Computed values

Formula & System & Method & F–Ti distance (bond to the surface, before recoil) [Å] & QTAIM charge of the kicked F atom prior to the kick [e] & Mean Bader charge on the bonded Ti neighbors before the kick [e] \\
\hline
clean TiN(100) surface after addition of 22.4 F/nm² & recoil ejection of F from the surface, F knocked outward at 0° to the surface normal, no atom higher, 1 F-Ti bond to the substrate, 0.71 nm² supercell at 0 K & r²SCAN & 1.76 & -0.57 & 2.06 \\